Calculated properties

r2SCAN ΔSCF gives a Ga atom (neighbours O at 1.85, 1.91, 2.04 and 2.09 Å; H at 1.62 Å; nearest metal In at 3.07 Å; 1.62 Å from the defect) at an O vacancy holding one H (charge -1; as H on metal; the missing O was bonded to 2 In and 1 Ga; nearest metals Ga at 1.9 Å, In at 2.3 Å, In at 2.3 Å, In at 3.3 Å and In at 3.5 Å) in amorphous In-Ga-Zn-O (In:Ga:Zn = 3:2:1) (remark: not checked against measurements; a learned potential made the glass; it may ionize in a larger cell; metals trap two of the electrons, and in HSE06 such forms are almost never as stable as charge +1; without the cell's charged background, about 0.2 eV higher per unit of positive charge) a core-level Ga 2p binding-energy shift (relative to its element's mean in the defect-free film) of -0.22 eV.
r2SCAN+rVV10 gives a C atom (in C2H6N; bonded to 3 H and N; C-N 1.46 Å) of reacted Sn(NMe2)4 (split into C4H12N2Sn (on Al and N), C2H6N (on Al and N) and C2H6N (on Al)) on clean AlN(10-10) (adsorption density 0.59 nm⁻²) (remark: other products may be lower) a shortest bond length C-H of 1.09 Å, a longest bond length C-H of 1.10 Å and a height above the adsorbate-free surface's top heavy atom of 2.6 Å.
HSE06 ΔSCF on r2SCAN+rVV10 geometries gives a C atom (bonded to 2 H, C and Al; one of 2 alike) of intact adsorbed AlEt3 on bare GaAs(110) (coverage 0.74 per nm²) (remark: not checked against measurements; partly dissociated, with a bond stretched by over 18%) a core-level C 1s binding-energy shift (relative to C bonded to 2 H, C and Al in gaseous AlEt3) of -0.85 eV.
ωB97M-V/SMD//B3LYP-D4 gives the aqueous-phase F⁻ attack that cleaves the Si–N bond of the SiN_x model cluster Si(NH₂)₃-NH₂ (6 additional explicit water molecules, 1 M etchant, associative mechanism) (remark: this method missed its lab check; ωB97M-V's Si-N barriers are far below those from measured etch rates) a gas-phase electronic part of the Gibbs energy barrier at 25 °C of 3.5 kJ/mol, a continuum solvation part of the Gibbs energy barrier at 25 °C of -25.2 kJ/mol, a zero-point part of the Gibbs energy barrier at 25 °C of 12.6 kJ/mol, a thermal enthalpy part of the Gibbs energy barrier at 25 °C of -2.6 kJ/mol and an entropic (-TΔS) part of the Gibbs energy barrier at 25 °C of 56.0 kJ/mol.
HSE06 hybrid DFT gives C on Si's site next to a vacancy of N in β-Si3N4 (space group P63/m) (on the N site with 3 Si neighbours at a mean 1.74 Å, net spin 0 μB at charge -1 and 1 μB at charge -2, in a metastable form at charge -1) a mass-weighted displacement ΔQ between the charge states (-1/-2) of 1.01 amu^½ Å and a largest displacement of an atom between the charge states (-1/-2) of 0.11 Å.
r2SCAN meta-GGA predicts that an In atom (bonded to 6 O at 2.14 to 2.36 Å) in amorphous In-Ga oxide (In:Ga = 1:2) (defect-free, quenched sample 4) (remark: such values missed their lab check, which had only other elements; a learned potential made the glass; the sign means little, as η is near 1) has a quadrupole coupling C_Q of ¹¹⁵In of 97 MHz and a field-gradient asymmetry η of 0.96.
r2SCAN meta-GGA gives Ca+Nb co-substituted ZrO₂ with the tetragonal P42/nmc structure (cation-site fractions: 6.25% Ca, 12.5% Nb) (fully relaxed, single Zr₂₆Nb₄Ca₂O₆₄ SQS) (remark: not checked against measurements; the tetragonal cell has distorted in this method) a calculated band gap (counting any defect levels) of 3.70 eV.
ωB97M-V/SMD//B3LYP-D4 predicts that the aqueous cleavage of the Si-O bond of Si(OH)3-OAs(OH)2 (a cluster model of arsenic-doped oxide) by F⁻ with NH4⁺ (1 M pre-complexed etchant, +3 explicit H2O, associative route) (remark: this method missed its lab check) has a Gibbs energy of the reactant complex relative to the separated reactants (25 °C) of 4.5 kJ/mol, a Gibbs energy of the first transition state relative to the separated reactants (Si-F forms, 25 °C) of 34.9 kJ/mol, a Gibbs energy of the intermediate relative to the separated reactants (adduct, 25 °C) of 22.8 kJ/mol, a Gibbs energy of the second transition state relative to the separated reactants (Si-O breaks, 25 °C) of 46.5 kJ/mol and a Gibbs energy of the product complex relative to the separated reactants (25 °C) of 28.9 kJ/mol.
r2SCAN+rVV10//rev-vdW-DF2 gives SiH₂Cl₂ adsorbed on F-precovered (16.3 nm⁻²) Si-terminated NbSi₂(10-12) (supercell area of 1.53 nm²) (remark: the same calculation in rev-vdW-DF2 missed its lab check on clean surfaces; the surface itself rearranges; the layer rearranges into a lower form than its reference; it may split as it lands; an adsorbed state may be short-lived; may include a further rebuilding of the surface; it binds differently on the clean surface) a change in adsorption energy from the clean surface (positive if weaker) of 0.53 eV.
ωB97X-D3(BJ) predicts that the transition state of the gas-phase oxidative addition Ir(CH2CHCH2)(CO)2 + CH3OH → IrH(CH2CHCH2)(CH3O)(CO)2 (singlet path) has a O-H distance (breaking bond) of 1.41 Å, a O-H Mayer bond order (breaking bond) of 0.32, a Ir-O distance (forming bond) of 2.18 Å, a Ir-O Mayer bond order (forming bond) of 0.41, a Ir-H distance (forming bond) of 1.64 Å and a Ir-H Mayer bond order (forming bond) of 0.60.
CCSD(T)//ωB97X-D3(BJ) gives the gas-phase dissociative ionization e⁻ + MoCpH(CO) → MoCpH + CO⁺ + 2 e⁻ (remark: not checked against measurements; some of this molecule's thresholds have a large triples correction; a ground state's spin is unsure) a thermochemical threshold energy at 0 K of 15.85 eV.
transition-state theory on rev-vdW-DF2 predicts that a single Os adatom on monolayer 1T-ZrS2 (remark: the same calculation in r2SCAN+rVV10 missed its lab check on barriers; the prefactor is assumed, and may be tenfold off) has a rate per path of hopping in the easiest direction (25 °C) of 4.2 s⁻¹, a rate per path of hopping in the easiest direction (100 °C) of 1500 s⁻¹, a rate per path of hopping in the easiest direction (250 °C) of 1.3e+06 s⁻¹ and a rate per path of hopping in the easiest direction (400 °C) of 5.7e+07 s⁻¹.
r2SCAN+rVV10 predicts that the band of the Si-O stretch of O bonded to Ru and Si (one mode per cell) at the reacting site after the step O-Ru(C5H5)* + H2O → O-Ru(OH)* + CpH (earlier: RuCp2 binds at O-H and loses Cp as CpH) on α-cristobalite SiO2(101) with 4.9 single silanols per nm² (1.6 nm² cell) (remark: not checked against measurements; the product may have lower forms) has an infrared intensity (per cell, field normal to the surface) of 120 km/mol.
RPBE predicts that the vacancy–In complex (VPt–InPt) in Pt (space group Fm-3m, No. 225) (lowest-energy state along the hop path) (remark: the same calculation in PBEsol missed its lab check) has a lowest principal value of the elastic dipole (positive if it expands the crystal) of -5.2 eV, a middle principal value of the elastic dipole (positive if it expands the crystal) of -3.4 eV and a highest principal value of the elastic dipole (positive if it expands the crystal) of -2.9 eV.
r2SCAN meta-GGA predicts that a Cd substitutional on Zr (CdZr) in antiferroelectric O₃PbZr has a unpaired electrons (charge -1) of 1 and a unpaired electrons (charge -2) of 0.0.
HSE06 on r2SCAN geometries predicts that an O atom (bonded to 1 In and 2 Ga; 2.77 Å from the defect) at an O vacancy (charge +2; the missing O was bonded to 3 In and 1 Ga; nearest metals In at 2.4 Å, Ga at 2.5 Å, In at 2.5 Å, In at 2.6 Å and Ga at 3.3 Å) in amorphous In-Ga oxide (In:Ga = 2:1) (remark: such values missed their lab check; a learned potential made the glass; includes a lasting rearrangement of the glass) has a quadrupole coupling C_Q of ¹⁷O of 5.52 MHz.
DFT (PBEsol) gives the band of the bend of SiH bonded to two Ge and Si (the lower in wavenumber of 2 such; one mode per cell) at the reacting site before the step H* + H* → H2(g) (at neighbouring atoms of two dimers in one row (Si-H and Si-H)) on otherwise clean Si0.25Ge0.75(001)-2×1 (2.5 nm² cell) (remark: not checked against measurements) an infrared intensity (per cell, field normal to the surface) of 0.0 km/mol.
rev-vdW-DF2 predicts that solid C8H20Sb2 (SMILES C[CH2][Sb]([CH2]C)[Sb]([CH2]C)[CH2]C) (molecular crystal, SG P21/c, 4 f.u./primitive cell) (remark: this method missed its lab check on differences between like compounds; the crystal's bond lengths may be wrong, to judge by measurements; the crystal's structure is less sure, from a coarse mesh) has a change in zero-point energy on sublimation of -0.4 kJ/mol.
DFT (PBEsol) predicts that diffusion of cobalt in bulk copper (remark: the same calculation in r2SCAN missed its lab check) has a migration barrier of the pair of substitutional Co and a vacancy on Cu sites of 1.11 eV.
transition-state theory on r2SCAN+rVV10 gives the reaction Ge-Ge + NH3 → Ge-NH2 + H-Ge of one molecule with one Ge-Ge bond in glassy GeSe (at one representative 2.64 Å bond, attacked Ge coordinated to 2 Se and 1 Ge, leaving Ge coordinated to 2 Se and 2 Ge at 109°, 111° and 131° to that bond) (remark: not checked against measurements; a learned potential made the glass; other bonds change too; no tunnelling or back reaction) a log10 of the prefactor in s⁻¹ (including the zero-point term, 25 °C) of 16.3, a log10 of the rate constant in s⁻¹ (once the molecule is beside the bond, 400 °C) of 0.2, a log10 of the prefactor in s⁻¹ (including the zero-point term, 400 °C) of 14.6, a log10 of the rate constant in s⁻¹ (once the molecule is beside the bond, 900 °C) of 5.9 and a log10 of the prefactor in s⁻¹ (including the zero-point term, 900 °C) of 14.2.
RPBE on r2SCAN geometries predicts that an Os substitutional on N (OsN) in NTa (space group P-62m, No. 189) (remark: not checked against measurements; may not be converged with the cell's size) has a solution energy (against bulk Os and N2) of 7.80 eV.
HSE06 ΔSCF on r2SCAN geometries gives an O atom (of a hydroxyl; neighbours In at 2.15 Å (which has 5 O), Zn at 2.30 Å (5 O), In at 2.42 Å (5 O); H at 0.974 Å; 0.97 Å from the defect) at interstitial H (charge +1; as a hydroxyl; nearest metals Zn at 2.6 Å, In at 2.6 Å, In at 2.7 Å, Zn at 2.9 Å and Ga at 3.2 Å) in a-InGaZnO₄ cooled at a rate of 270 × 10¹² K/s (remark: a learned potential made the glass; includes a lasting rearrangement of the glass; without the cell's charged background, about 0.2 eV higher per unit of positive charge) a core-level O 1s binding-energy shift (relative to its element's mean in the defect-free film) of 1.19 eV.
optB88-vdW//rev-vdW-DF2 predicts that the reaction HCl* → Cl* + H* on Si-terminated TaSi2(10-12) precovered with 9.2 Cl per nm² (1.53 nm² cell) (remark: the same calculation in rev-vdW-DF2 missed its lab check on clean surfaces' barriers; the layer has a lower arrangement that the search missed; the surface itself rearranges; the layer rearranges into a higher form than its reference, and a lower one may exist; may include a further rebuilding of the surface; the layer is metastable) has an energy of the transition state relative to the gas-phase reactant of 1.13 eV and an energy of the transition state less that on the clean surface, both relative to the gas of 1.29 eV.
harmonic transition-state theory on rev-vdW-DF2 gives the reaction Ru(C6H6)(chd)* → Ru(cyclo[CH2CHCHCHCHCH])(C6H6)* + H* on Al-terminated RuAl(100) precovered with 22.3 Ru per nm² (1.61 nm² cell, chd: 1,3-cyclohexadiene) (remark: this method missed its lab check on clean surfaces' barriers; the surface itself rearranges; an adsorbate's ring lies on the surface, and has nearly left its metal; it may split as it lands; the barrier may be far too high, as the path may not begin at the reactant's lowest pose; the saddle has no imaginary mode on a rigid slab; the program warned about an electronic state; the search may have missed a lower arrangement of the layer; DFT didn't follow the whole path; may be too fast, as any rise to the separated fragments isn't counted) a log10 of the forward rate constant in s⁻¹ (200 °C) of -2.6, a log10 of the forward rate constant in s⁻¹ (300 °C) of 0.1 and a log10 of the forward rate constant in s⁻¹ (400 °C) of 2.0.